DFT (r2SCAN) run on a-In–Ga–Zn–O with cation ratio In:Ga:Zn = 3:1:2, In atom (with a share of the trapped electrons; neighbours O at 2.08, 2.11, 2.24 and 2.27 Å; nearest metal In at 2.81 Å; 5.21 Å from the defect) at interstitial H (charge -1; as a hydroxyl; nearest metals In at 2.6 Å, In at 2.6 Å, Ga at 2.7 Å, Zn at 2.8 Å and In at 3.1 Å) (remark: such values missed their lab check, which had only other elements; a learned potential made the glass; it may ionize in a larger cell; metals trap two of the electrons, and in HSE06 such forms are almost never as stable as charge +1) finished: ¹¹⁵In quadrupolar coupling constant C_Q = 297 MHz, quadrupole asymmetry parameter η = 0.69
LAK on r2SCAN geometries run on amorphous In-Ga-Zn oxide (In:Ga:Zn = 4:1:1), In atom (bonded to 5 O and 1 H; to 6 O without the defect; 2.20 Å from the defect) at an O vacancy holding one H (charge +1; as H on metal; the missing O was bonded to 2 In, 1 Ga and 1 Zn; nearest metals In at 2.1 Å, Ga at 2.1 Å, In at 2.2 Å, Zn at 2.4 Å and Zn at 3.4 Å) (remark: such values missed their lab check, which had only other elements; a learned potential made the glass) finished: ¹¹⁵In quadrupolar coupling constant C_Q = -261 MHz
r2SCAN with semicore states run on a-InZnO (In:Zn = 5:1), In atom (bonded to 6 O at 2.09 to 2.42 Å), sample 1, generated by quenching, no defect introduced (remark: such values missed their lab check, which had only other elements; a learned potential made the glass; the sign means little, as η is near 1) finished: ¹¹⁵In quadrupolar coupling constant C_Q = 121 MHz
DFT (r2SCAN) run on a-In–Ga–Zn–O with cation ratio In:Ga:Zn = 4:2:3, In atom (bonded to 6 O; 3.22 Å from the defect) at an O vacancy holding one H (charge +1; as H on metal; the missing O was bonded to 3 In; nearest metals In at 2.0 Å, In at 2.2 Å, In at 2.2 Å, Ga at 3.0 Å and Zn at 3.1 Å) (remark: such values missed their lab check, which had only other elements; a learned potential made the glass) finished: ¹¹⁵In quadrupolar coupling constant C_Q = -268 MHz, quadrupole asymmetry parameter η = 0.34
HSE06 on r2SCAN geometries run on In2O3 (amorphous), In atom (neighbours O at 2.06, 2.13, 2.13, 2.23 and 2.51 Å; H at 1.79 Å; nearest metal In at 3.16 Å; 1.79 Å from the defect) at interstitial H (charge -1; as H on metal; nearest metals In at 1.8 Å, In at 1.9 Å, In at 2.8 Å, In at 2.9 Å and In at 3.5 Å) (remark: such values missed their lab check, which had only other elements; a learned potential made the glass; usually not the lowest form at this charge) finished: ¹¹⁵In quadrupolar coupling constant C_Q = -194 MHz, quadrupole asymmetry parameter η = 0.85
HSE06 on r2SCAN geometries run on a-InGaZnO4 at a low density of 5.53 g/cm³, In atom (bonded to 6 O at 2.15 to 2.45 Å), sample 6, generated by quenching, no defect introduced (remark: such values missed their lab check, which had only other elements; a learned potential made the glass) finished: ¹¹⁵In quadrupolar coupling constant C_Q = 225 MHz
LAK on r2SCAN geometries run on a-In–Ga–Zn–O with cation ratio In:Ga:Zn = 2:1:1, In atom (bonded to 5 O; 3.29 Å from the defect) at interstitial H (charge -1; as a hydroxyl; nearest metals In at 2.6 Å, Zn at 2.6 Å, In at 2.6 Å, In at 2.6 Å and Zn at 2.7 Å) (remark: such values missed their lab check, which had only other elements; a learned potential made the glass; it may ionize in a larger cell; metals trap two of the electrons, and in HSE06 such forms are almost never as stable as charge +1; the sign means little, as η is near 1) finished: ¹¹⁵In quadrupolar coupling constant C_Q = -194 MHz
LAK on r2SCAN geometries run on a-InGaO (In:Ga = 1:1), In atom (bonded to 6 O; 3.86 Å from the defect) at interstitial H (charge -1; as H on metal; nearest metals Ga at 1.6 Å, Ga at 2.5 Å, Ga at 2.5 Å, In at 2.9 Å and Ga at 3.2 Å) (remark: such values missed their lab check, which had only other elements; a learned potential made the glass; usually not the lowest form at this charge) finished: ¹¹⁵In quadrupolar coupling constant C_Q = -174 MHz
DFT (r2SCAN) run on amorphous In-Ga-Zn oxide (In:Ga:Zn = 1:3:2), In atom (bonded to 6 O; 2.86 Å from the defect) at interstitial H (charge +1; as a hydroxyl; nearest metals Ga at 2.4 Å, Zn at 2.6 Å, In at 2.6 Å, Ga at 2.7 Å and Zn at 2.9 Å) (remark: such values missed their lab check, which had only other elements; a learned potential made the glass) finished: ¹¹⁵In quadrupolar coupling constant C_Q = 317 MHz, quadrupole asymmetry parameter η = 0.52
HSE06 on r2SCAN geometries run on a-In–Ga–Zn–O with cation ratio In:Ga:Zn = 10:1:1, In atom (bonded to 6 O; to 5 O without the defect; 3.55 Å from the defect) at interstitial H (charge -1; as a hydroxyl; nearest metals In at 2.6 Å, Zn at 2.6 Å, In at 2.7 Å, In at 2.8 Å and Zn at 2.9 Å) (remark: such values missed their lab check, which had only other elements; a learned potential made the glass; it may ionize in a larger cell; metals trap two of the electrons, and in HSE06 such forms are almost never as stable as charge +1; the sign means little, as η is near 1) finished: ¹¹⁵In quadrupolar coupling constant C_Q = 252 MHz
DFT (r2SCAN) run on amorphous In-Ga-Zn oxide (In:Ga:Zn = 1:4:1), In atom (bonded to 5 O; 3.87 Å from the defect) at an O vacancy (charge 0; the missing O was bonded to 3 Ga; nearest metals Ga at 1.5 Å, Ga at 1.7 Å, Ga at 2.3 Å, Ga at 3.1 Å and Zn at 3.1 Å) (remark: such values missed their lab check, which had only other elements; a learned potential made the glass) finished: ¹¹⁵In quadrupolar coupling constant C_Q = -96 MHz, quadrupole asymmetry parameter η = 0.38
HSE06 on r2SCAN geometries run on amorphous In-Ga-Zn oxide (In:Ga:Zn = 1:1:2), In atom (bonded to 5 O; to 6 O without the defect; 3.69 Å from the defect) at interstitial H (charge -1; as a hydroxyl; nearest metals Zn at 2.5 Å, Zn at 2.6 Å, Ga at 2.9 Å, In at 3.4 Å and Ga at 3.5 Å) (remark: such values missed their lab check, which had only other elements; a learned potential made the glass; metals trap two of the electrons, and in HSE06 such forms are almost never as stable as charge +1) finished: ¹¹⁵In quadrupolar coupling constant C_Q = -150 MHz